Computed values

## La2ScAlO6 (P21/c), Ca atom occupying a Sc lattice site (Ca_Sc), 1 of 4 replaced
r²SCAN+D3(BJ)-ATM results
remark: doubtful: the moment doesn't fit the electron count, so bands are partly filled on this k-mesh
net spin moment of the cell: 0.630 μB
largest spin moment on one atom: 0.053 μB

## β-cobalt(II) sulfate, neutral O monovacancy (V_O) (1-fold site), supercell size: 48 atoms
r²SCAN+rVV10 results
remark: not the ground state
net spin moment of the cell: 24 μB
largest spin moment on one atom: 2.648 μB